Q: What does PBEsol on HSE06 geometries give for a pair made of Cl replacing O and La replacing Zr (Cl_O–La_Zr) in monoclinic ZrO₂ in No. 14 (charge +1, spin 1/2, on the O site with 3 Zr at a mean 2.09 Å, about C1 symmetry, nucleus: Zr with 6 O at 2.03 to 2.32 Å and 1 Cl at 2.49 Å, 2.32 Å from the atom with the most spin) (remark: this charge is never the stable one; the isotropic part is numerically unsure by about 3 MHz; the isotropic part lacks core polarization)?
A: The a_iso(⁹¹Zr) is 5.84 MHz.

Task: estimate the PBEsol on HSE06 geometries result for Rh replacing Hf (Rh_Hf) in ZrHfO₄ in No. 7 (polar orthorhombic phase, Hf and Zr in alternate (001) planes, charge 0, spin 1/2, about C1 symmetry, nucleus: Zr with 7 O at 2.08 to 2.30 Å, 3.65 Å from the atom with the most spin) (remark: hardly checked against measurements for such a metal; the isotropic part is numerically unsure by about 3 MHz; the isotropic part lacks core polarization).
Answer: a_iso(⁹¹Zr) -7.64 MHz